Simulation summary

2×1-reconstructed Si(001) with all other surface sites terminated by Cl, reaction BCl3(g) → BCl2* + Cl* (dissociative adsorption) at the two atoms of one dimer (bare Si and bare Si), simulation box cross-sectional area: 2.36 nm2 by transition-state theory on HSE06-D3(BJ)//r2SCAN+rVV10 (remark: r2SCAN+rVV10 missed its lab check on barriers; a barrierless path may exist) => log10 of the rate of crossing the barrier in s⁻¹ (from the gas at 1 Torr, per free site, 400 °C) 3.7, log10 of the rate of crossing the barrier in s⁻¹ (from the gas at 1 Torr, per free site, 600 °C) 3.4, log10 of the rate of crossing the barrier in s⁻¹ (from the gas at 1 Torr, per free site, 800 °C) 3.2, log10 of the rate of crossing the barrier in s⁻¹ (from the gas at 1 Torr, per free site, 1000 °C) 3.1, log10 of the rate constant of crossing the barrier in s⁻¹ (from the adsorbed state, 400 °C) 11.4, log10 of the rate constant of crossing the barrier in s⁻¹ (from the adsorbed state, 600 °C) 11.5
α-cristobalite SiO2(101) with 4.9 single silanols per nm², etch step (*O)Si(OH)3 + H2O(g) → *OH + Si(OH)4(g) (H2O breaking the last Si-O back bond; once the site has reacted with 2 H2O), 1.63 nm² cell by transition-state theory on HSE06-D3(BJ)//r2SCAN+rVV10 with a CCSD(T) cluster correction (remark: r2SCAN+rVV10 missed its lab check on barriers; a higher saddle may lie on the way) => log10 of the rate of crossing the barrier in s⁻¹ (from the gas at 1 Torr, per free site, 25 °C) -17.7, log10 of the rate of crossing the barrier in s⁻¹ (from the gas at 1 Torr, per free site, 250 °C) -9.3, log10 of the rate of crossing the barrier in s⁻¹ (from the gas at 1 Torr, per free site, 600 °C) -4.8, log10 of the rate constant of crossing the barrier in s⁻¹ (from the adsorbed state, 25 °C) -17.6, log10 of the rate constant of crossing the barrier in s⁻¹ (from the adsorbed state, 250 °C) -4.5, log10 of the rate constant of crossing the barrier in s⁻¹ (from the adsorbed state, 600 °C) 2.5
stepped 4H-SiC(0001̄) surface with bilayer steps, H-terminated except at the reaction site, reaction SiCl4(g) → SiCl3* + Cl* (dissociative adsorption; SiCl3 goes to the C atom and Cl to the Si atom) at an atom of a step's edge and a top atom bonded to it (bare Si and bare C), slab model with a 2.62 nm² lateral cell by transition-state theory on ωB97M-V//r2SCAN+rVV10 (remark: r2SCAN+rVV10 missed its lab check on barriers) => log10 of the rate of crossing the barrier in s⁻¹ (from the gas at 1 Torr, per free site, 1100 °C) 2.8, log10 of the rate of crossing the barrier in s⁻¹ (from the gas at 1 Torr, per free site, 1350 °C) 2.7, log10 of the rate of crossing the barrier in s⁻¹ (from the gas at 1 Torr, per free site, 1600 °C) 2.7, log10 of the rate constant of crossing the barrier in s⁻¹ (from the adsorbed state, 1100 °C) 11.5, log10 of the rate constant of crossing the barrier in s⁻¹ (from the adsorbed state, 1350 °C) 11.5, log10 of the rate constant of crossing the barrier in s⁻¹ (from the adsorbed state, 1600 °C) 11.6
Si₀.₅Ge₀.₅(100)-(2×1), with one F on each dimer atom, etch step (*Ge)2(*GeF)SiF + HF(g) → (*Ge)2SiF2 + *GeHF (HF breaking the Si-Ge dimer bond), reactant-state bonds at one Si centre: r(Si–F) = 1.59 Å, r(Si–Ge) = 2.38/2.39/2.46 Å, cell area = 1.22 nm² by transition-state theory on r2SCAN+rVV10 (remark: this method missed its lab check on barriers; one random arrangement of the alloy) => log10 of the rate of crossing the barrier in s⁻¹ (from the gas at 1 Torr, per free site, 25 °C) -11.4, log10 of the rate of crossing the barrier in s⁻¹ (from the gas at 1 Torr, per free site, 250 °C) -5.2, log10 of the rate of crossing the barrier in s⁻¹ (from the gas at 1 Torr, per free site, 600 °C) -1.8, log10 of the rate constant of crossing the barrier in s⁻¹ (from the adsorbed state, 25 °C) -8.5, log10 of the rate constant of crossing the barrier in s⁻¹ (from the adsorbed state, 250 °C) 0.7, log10 of the rate constant of crossing the barrier in s⁻¹ (from the adsorbed state, 600 °C) 5.7
F-terminated Ge(111) (one F per surface Ge atom), etch step (*Ge)3GeF + HF(g) → (*Ge)2GeF2 + *GeH (HF breaking the Ge-Ge back bond), simulation box with 1.25 nm² in-plane area by transition-state theory on r2SCAN+rVV10 (remark: this method missed its lab check on barriers; a structure isn't fully relaxed) => log10 of the rate of crossing the barrier in s⁻¹ (from the gas at 1 Torr, per free site, 25 °C) -20.7, log10 of the rate of crossing the barrier in s⁻¹ (from the gas at 1 Torr, per free site, 250 °C) -10.7, log10 of the rate of crossing the barrier in s⁻¹ (from the gas at 1 Torr, per free site, 600 °C) -5.3
β-Si₃N₄(0001) with a mixed termination of 6.0 NH and 6.0 Cl per nm², etch step (*N)2(*NH)SiCl + HF(g) → (*N)2(*NH)SiF + HCl(g) (HF replacing Cl), simulation box with 1.50 nm² in-plane area by transition-state theory on r2SCAN+rVV10 (remark: this method missed its lab check on barriers) => log10 of the rate of crossing the barrier in s⁻¹ (from the gas at 1 Torr, per free site, 25 °C) -21.6, log10 of the rate of crossing the barrier in s⁻¹ (from the gas at 1 Torr, per free site, 250 °C) -11.2, log10 of the rate of crossing the barrier in s⁻¹ (from the gas at 1 Torr, per free site, 600 °C) -5.6, log10 of the rate constant of crossing the barrier in s⁻¹ (from the adsorbed state, 25 °C) -15.7, log10 of the rate constant of crossing the barrier in s⁻¹ (from the adsorbed state, 250 °C) -4.3